With r2SCAN+rVV10, we obtain for a single rhenium adatom on the (110) surface of molybdenum with half a monolayer of oxygen ordered (2×1) in threefold hollow sites (incl. any reaction with the surface) (remark: this method missed its lab check; it reacts with the surface, and a lower structure may well be missing) a binding energy relative to the free atom (positive = bound) of 4.76 eV.

With DFT-HSE06, we obtain for a B–F defect pair (B_Si–F_i) in zinc-blende SiGe (an ordered alloy, charge -1, spin 1/2, about C3v symmetry, nucleus: F with 1 B at 1.43 Å, part of the defect, 2.2 Å from the atom with the most spin) (remark: this charge is never the stable one; probably depends on the cell's size) a local spin population from Voronoi analysis of 0.036 electrons, a s contribution to the site's PAW-sphere spin magnetisation of 0.004 electrons and a l = 1 component of the spin population in the atom's PAW sphere of 0.007 electrons.

With DFT-r2SCAN, we obtain for an O atom (bonded to 2 Ga and 1 Zn; to 2 Ga and 2 Zn without the defect; 3.10 Å from the defect) at interstitial H (charge -1; as H on metal; nearest metals Zn at 1.7 Å, Ga at 1.7 Å, Ga at 3.2 Å, Ga at 3.3 Å and Ga at 3.4 Å) in a-GaZnO (Ga:Zn = 2:1) (remark: not checked against measurements; a learned potential made the glass; usually not the lowest form at this charge; includes a lasting rearrangement of the glass; without the cell's charged background, about 0.2 eV higher per unit of positive charge; with the core hole its sign may differ) an initial-state O 1s core-level binding energy shift relative to the O average in the defect-free film of 0.08 eV and an initial-state O 1s core-level binding energy shift relative to the same atom in the defect-free structure of -0.42 eV.

Calculations on the gas-phase protolysis Sc(Me-amd)Cp2 + HI → Sc(Me-amd)CpI + CpH (Me-amd: N,N'-dimethylacetamidinate) with r2SCAN-D4//ωB97X-D3(BJ) (remark: the same calculation in ωB97M-V missed its lab check on activation energies) yield an enthalpy barrier at 298 K with respect to the free reactants on the singlet potential energy surface of 14.1 kJ mol⁻¹.

Calculations on a bilayer of GaSe-type Ga2SeTe (Te-Ga-Ga-Se from the bottom) on ZrSe2 with its upper layer shifted 7/12 of the cell's long diagonal from AbC CaaC stacking (sites lettered from the bottom, anions in capitals, strained to a common lattice, AbC AbbA is at 1/3) with r2SCAN+rVV10 (remark: not checked against measurements; rough, as the gap is nearly or fully closed) yield an energy relative to AbC AbbA stacking of 18.79 meV per unit cell, an interlayer distance between facing atomic planes of 3.445 Å and a change in electrostatic potential from the bottom vacuum to the top vacuum of -252.1 mV.

With r2SCAN + one-dimensional multiphonon theory with HSE06 coupling, we obtain for Hf-site Si (SiHf) in ZrHfO4 (Pc) (total spin moment of 0 μB in the 0 charge state and 1 μB in the -1 charge state, with a metastable structure in the 0 charge state) (remark: from an extrapolated curve; such values missed their lab check badly, and real capture can be far faster) a direct NMP electron capture cross section, 300 K, charge state 0 of 8.3e-20 cm².

Calculations on the Mg vacancy (VMg) in B1 MgO (total magnetic moment 3 μB for q = +1 and 2 μB for q = 0) with HISS + one-dimensional multiphonon theory with HSE06 coupling (remark: the carrier changes its orbital on the way; from an extrapolated curve; such values missed their lab check badly, and real capture can be far faster) yield a direct multiphonon hole capture cross-section at 300 K, charge state 0 of 6.2e-16 cm².

Calculations on the reaction AlCpI2* → AlCpI* + I* on Al/Cu-terminated θ-CuAl2(101) with harmonic transition-state theory on RPBE//rev-vdW-DF2 (remark: a lower minimum than the products' lies just after the saddle) yield a 300 °C reverse rate constant per site at unit coverages, log10(k/s⁻¹) of 12.7.

Calculations on the dissociation of adsorbed Ir(chd) into adsorbed Ir(cyclo[CH2CHCHCHCHCH]) and adsorbed H on Ir(211) (chd: 1,3-cyclohexadiene) with harmonic transition-state theory on rev-vdW-DF2 (remark: this method missed its lab check on barriers; the barrier may be far too high, as the path may not begin at the reactant's lowest pose) yield a log₁₀ of the forward rate constant k_f (s⁻¹) at 200 °C of 10.0, a log₁₀ of the forward rate constant k_f (s⁻¹) at 300 °C of 10.5, a log₁₀ of the forward rate constant k_f (s⁻¹) at 400 °C of 10.9 and a 300 °C reverse rate constant per site at unit coverages, log10(k/s⁻¹) of 4.6.

With LAK on r2SCAN geometries, we obtain for a Ga atom (bonded to 5 O at 1.86 to 2.09 Å) in Ga2O3 in the amorphous phase (pristine structure from quench run 6) (remark: such values missed their lab check; a learned potential made the glass) a ⁷¹Ga quadrupolar coupling constant C_Q of -25.4 MHz.

With harmonic transition-state theory on optB88-vdW//rev-vdW-DF2, we obtain for the reaction Rh(hfac)(CO)2* → Rh(CF3C(O)CC(CF3)O)(CO)2* + H* on Rh(111) precovered with 0.6 hfac per nm² (1.57 nm² cell, hfac: hexafluoroacetylacetonate) (remark: the same calculation in rev-vdW-DF2 missed its lab check on clean surfaces' barriers; may be too fast, as any rise to the separated fragments isn't counted) a log₁₀ of the forward rate constant k_f (s⁻¹) at 200 °C of -0.2, a log₁₀ of the forward rate constant k_f (s⁻¹) at 300 °C of 2.3, a log₁₀ of the forward rate constant k_f (s⁻¹) at 400 °C of 4.0 and a log10 of the reactive sticking probability at 300 °C, assuming no blocking by the layer of 0.0.

With DFT-r2SCAN, we obtain for C at the Si site near the SiO2/polar 4H-SiC interfaces, model no. 3 (5.8 Å inside 4H-SiC from interface 1, where its Si face (0001) meets SiO2, site bonded to 4 C) (remark: one site in one model; shallow levels aren't counted) a q (stable for all E_F in the 4H-SiC gap) of 0.00 e.

With harmonic transition-state theory on RPBE//rev-vdW-DF2, we obtain for SiHI3* dissociation to SiI3* + H* over the hexagonal MoSi2(10-11) surface with Si termination (remark: the saddle is mainly another motion than the bond's breaking; further bonds break past the saddle; the reactant is unbound in this method, so this means little) a log₁₀ of the forward rate constant k_f (s⁻¹) at 200 °C of 9.4, a log₁₀ of the forward rate constant k_f (s⁻¹) at 300 °C of 10.0 and a log₁₀ of the forward rate constant k_f (s⁻¹) at 400 °C of 10.4.

With r2SCAN with HSE06 band edges, we obtain for Ga-site Ca (CaGa) in AlGa3P4 (P-43m) (atomically ordered alloy, each species in equilibrium with its pure elemental phase) (remark: not converged with the cell's size; not checked against measurements) a midgap formation energy of 0.61 eV and a most stable charge state with the Fermi level at midgap of -1 e.

Calculations on the second intermediate in the aqueous cleavage of the Hf-O bond of Hf(OSiH3)2(OH)-OSiH3 (a cluster model of a silicate of Hf) by HF (3 further explicit waters, etchant at 1 mol/L, a path on which the metal first binds the new group; at this point: with the bond whole and a new group other than water on the metal) with B3LYP-D4/C-PCM yield a Hf-O bond distance (bond to the leaving group) of 2.317 Å, a length of the new Hf-F bond of 2.021 Å and an angle θ between the newly formed bond and the bond to the leaving group (LG) of 85 deg.

With RPBE on r2SCAN geometries, we obtain for substitutional Ga on the W site in amorphous WSi2 (mean across local environments, one per site) (remark: not checked against measurements; a learned potential made the glass; some hops differ from the host atom's; only 2 sites gave a value; sites were chosen for an easy hop of the host's atom) a defect-pair binding energy with a neighbouring V_W (positive: attractive, negative: repulsive) of 0.23 eV and a ΔE_a vs W self-diffusion, vacancy hop (barrier difference − binding) of -1.46 eV.

With r2SCAN+rVV10 on rev-vdW-DF2 geometries, we obtain for an ordered monolayer of the carboxylic acid C5H10O2 (R-COOH → RCOO* + ½ H2, R = butyl) on unfunctionalized TiC(100) (remark: not checked against measurements; a small difference, which magnifies errors) a differential reaction energy per molecule from 3.57 to 4.29 molecules/nm² (negative = favorable) of -1.1 eV and a differential reaction energy per molecule from 4.29 to 5.36 molecules/nm² (negative = favorable) of -1.1 eV.

Calculations on the band of the O-H stretch of hydrogen-bonded OH bonded to two Al (the higher in wavenumber of 2 such; one mode per cell) at the reacting site before the step O-SiMe3* + Al2Me6 → O-Al2Me5* + SiMe4 (earlier: SiMe3(NMe2) binds at O-H and loses NMe2 as HNMe2) on OH-terminated α-Al2O3(0001) with 15.3 bridging OH nm⁻² (simulation cell of 1.4 nm²) with DFT-PBEsol (remark: not checked against measurements; rough, from few k-points) yield an IR intensity per cell summed over both in-plane directions of 110 km/mol.

Calculations on an In atom (bonded to 6 O at 2.09 to 2.30 Å) in amorphous In-Ga-Zn-O (In:Ga:Zn = 3:2:1) (pristine structure from quench run 4) with LAK on r2SCAN geometries (remark: such values missed their lab check, which had only other elements; a learned potential made the glass) yield a ¹¹⁵In NMR quadrupolar coupling parameter C_Q of -164 MHz.

With rev-vdW-DF2//r2SCAN+rVV10, we obtain for the ligand transfer F* + Ga(CH3)3 → CH3* + GaF(CH3)2, which hands CH3 to a top Hf atom (originally bonded to 5 F and 1 O) on non-crystalline HfO2 with 6.7 F atoms per square nanometre (cell area 1.19 nm²) (remark: r2SCAN+rVV10 missed its lab check on barriers; a higher saddle may lie on the way; a lower path may exist; one patch of a glass that a learned potential made; the barrier may be largely the molecule's release from another site; the saddle may be that of another motion; the surface is metastable, as it has a lower form) a ΔE‡ relative to the adsorbed state of 1.44 eV, an E_TS − E_separated reactants of 0.72 eV and a reverse barrier height referenced to the adsorbed products of 1.08 eV.

Calculations on an O atom (bonded to 2 In and 2 Zn; 1.60 Å from the defect) at an O vacancy holding two H (charge +2; as one H on metal and a hydroxyl; the missing O was bonded to 3 In and 1 Zn; nearest metals Zn at 1.8 Å, In at 2.2 Å, In at 2.3 Å, In at 2.8 Å and In at 3.0 Å) in a-InZnO (In:Zn = 1:1) with DFT-r2SCAN (remark: not checked against measurements; a learned potential made the glass; without the cell's charged background, about 0.2 eV higher per unit of positive charge; with the core hole its sign may differ) yield an initial-state O 1s core-level binding energy shift relative to the O average in the defect-free film of 0.18 eV and an initial-state O 1s core-level binding energy shift relative to the same atom in the defect-free structure of 0.29 eV.

Calculations on an H atom (neighbours Ga at 1.58 Å (which has 4 O); nearest O at 2.49 and 2.52 Å; H at 2.03 Å) at an O vacancy holding two H (charge 0; as two H on metals; the missing O was bonded to 1 In, 2 Ga and 1 Zn; nearest metals Ga at 2.0 Å, Ga at 2.2 Å, In at 2.3 Å, Zn at 2.8 Å and Ga at 3.4 Å) in amorphous In-Ga-Zn-O (In:Ga:Zn = 2:3:1) with HSE06 on r2SCAN geometries (remark: such values missed their lab check, which had only other elements; a learned potential made the glass) yield a ²H quadrupolar coupling constant (C_Q) of 0.073 MHz and an asymmetry η_Q of the quadrupole coupling tensor of 0.03.

Calculations on an O atom (neighbours Zn at 1.94 Å (which has 4 O), Zn at 2.02 Å (4 O), Zn at 2.10 Å (4 O), In at 2.11 Å (5 O)) in amorphous In-Zn oxide (In:Zn = 1:5) (defect-free, quenched sample 3, 1 eV broadening, energy scale calibrated to ZnO's measured peak) with r2SCAN with half a core hole (remark: such values missed their lab check; a learned potential made the glass) yield an onset energy of the oxygen K-edge NEXAFS spectrum at the 0.25 Mb level of 531.22 eV, an O K-edge XAS centroid (528–548 eV) of 538.52 eV, an energy position of peak 1 of 3 in the O K-edge X-ray absorption near-edge structure of 532.6 eV, a hν at the 2nd of 3 O K-edge absorption maxima of 534.7 eV and an O K-edge photoabsorption peak location (no. 3 of 3) of 538.9 eV.

With r2SCAN on r2SCAN+rVV10 geometries, we obtain for a Si atom (bonded to 3 H, and to Co and Si of the surface) of intact adsorbed SiH3 on clean CoSi2(111) with the surface stacking sequence Si/Co/Si (surface concentration Γ = 0.91 nm⁻²) a ground-state QTAIM charge of Si of 1.82 e, a Q_Bader of Si (final state, incl. core-hole charge) of 0.81 e and a change in adsorbate Bader electron population from the ground state to the core-hole state (overestimates electron transfer) of 1.07.

With transition-state theory on RPBE//r2SCAN+rVV10, we obtain for the etch step (*O)2SiF2 + HF(g) + H2O(g) → (*O)SiF3 + *OH + H2O(g) (HF breaking the Si-O back bond, with H2O as the proton's relay; once the site has reacted with 1 HF) on α-quartz SiO2(10-10) with 7.6 vicinal silanols per 100 Å² (in-plane cell area of 1.31 nm²) (remark: r2SCAN+rVV10 missed its lab check on barriers; a lower path may exist) a base-10 logarithm of the first-order rate constant in s⁻¹ for reaction of the adsorbed reactant at 25 °C of -20.3, a base-10 logarithm of the first-order rate constant in s⁻¹ for reaction of the adsorbed reactant at 250 °C of -7.0 and a base-10 logarithm of the first-order rate constant in s⁻¹ for reaction of the adsorbed reactant at 600 °C of 0.0.

With DFT-r2SCAN, we obtain for an O atom (bonded to 2 In and 1 Ga; 2.77 Å from the defect) at an O vacancy (charge +2; the missing O was bonded to 4 In; nearest metals In at 2.3 Å, In at 2.3 Å, In at 2.5 Å, In at 2.7 Å and Ga at 3.8 Å) in a-InGaO (In:Ga = 2:1) (remark: such values missed their lab check; a learned potential made the glass) a ¹⁷O C_Q of 5.40 MHz and an asymmetry η_Q of the quadrupole coupling tensor of 0.46.

Calculations on the etch step (*Si)3CH + O(g) → (*Si)3C• + OH(g) (O• taking H) on H-terminated 4H-SiC(000-1), one H per top C atom (cell area 0.98 nm²) with rev-vdW-DF2//r2SCAN+rVV10 (remark: not checked against measurements; on the hexagonally stacked one of this polytype's two terraces) yield a ΔE_r from isolated reactants to desorbed products of -0.33 eV.

With ωB97M-V/SMD//B3LYP-D4, we obtain for the Si(OH)F2-GeH3 + HO2⁻ intermediate of aqueous Si-Ge bond oxidation (cluster model of SiGe) (3 further explicit waters, etchant at 1 mol/L, multistep oxidation; at this point: adduct) a Wiberg bond index of the Si–Ge bond to the leaving group of 0.82, a charge of the central Si in Knizia's intrinsic atomic orbital scheme of 1.65 e and a q_IAO(leaving Ge) of 0.09 e.

With ωB97M-V/SMD//B3LYP-D4, we obtain for the aqueous cleavage of the Ge-Ge bond of Ge(GeH3)(OH)2-GeH3 (a cluster model of germanium) by HF (4 further explicit waters, etchant at 1 mol/L, associative path) (remark: this method missed its lab check; the change with temperature is unreliable; ωB97M-V's barriers for Ge and SiGe are far above those from measured etch rates) a Gibbs free energy barrier at 80 °C (largest rise from the reactants or any preceding minimum) of 141.6 kJ mol⁻¹ and a log10(k_Eyring/s⁻¹) per bond at 80 °C with 1 mol/L etchant of -8.1.

Calculations on the aqueous oxidation of the Si-Si bond of SiF3-SiH2BH3⁻ (a cluster model of boron-doped silicon) by H2O2 (3 extra explicit H2O, [etchant] = 1 M, multistep oxidation pathway) with ωB97M-V/SMD//B3LYP-D4 (remark: this method missed its lab check) yield a Gibbs free energy barrier at 25 °C (largest rise from the reactants or any preceding minimum) of 91.2 kJ mol⁻¹, a log10(k_Eyring/s⁻¹) per bond at 25 °C with 1 mol/L etchant of -3.2 and a decimal logarithm of the second-order Eyring rate coefficient per bond in dm³ mol⁻¹ s⁻¹ at 25 °C and infinite dilution of -3.2.

Calculations on gaseous RuCl3 (name: ruthenium trichloride) with G0W0@ωB97X-D3(BJ)//ωB97X-D3(BJ) (remark: not checked against measurements) yield an E_B of occupied level 19 (numbered from the HOMO, degenerate levels grouped) of 25.5 eV.

Calculations on the Pt interstitial (Pt_i) in rhombohedral Sb2Te3 (R-3m) (atoms exchanged with reservoirs of the pure elements) with DFT-HSE06 (remark: an unsure finite-size correction; a lower state may be missing; a hybrid suits this metal reservoir poorly; not checked against measurements) yield a midgap formation energy of 0.20 eV, a most stable charge state with the Fermi level at midgap of 0.00 e and an energy of formation for net charge 0 with the electron chemical potential at the VBM of 0.20 eV.